{"formula": "Ba2LaMoO6", "sg": "C2/m", "xc": "r²SCAN+U", "largest site-resolved magnetic moment [μB]": 0.52, "volume magnetization μ0M [T]": 0.00, "E(lowest non-FM order) − E(FM) [meV per magnetic atom]": -11}
{"formula": "ScAl2V8(BO3)11", "sg": "R32", "xc": "r²SCAN", "remark": "the magnetic order is undecided", "largest site-resolved magnetic moment [μB]": 1.59, "volume magnetization μ0M [T]": 0.38, "E(lowest non-FM order) − E(FM) [meV per magnetic atom]": 0.0}